DFT results

Compound; Symmetry; Functional; Theoretical least direct gap [eV]
RbCuCdS2; I-4m2; r2SCAN; 1.31
Cs3Rb2Br2Cl3; P4/mmm; HSE06; 5.80
PaOF3; R3m; HSE06; 5.39
KMn2AsTe; I4mm; r2SCAN+rVV10; 1.19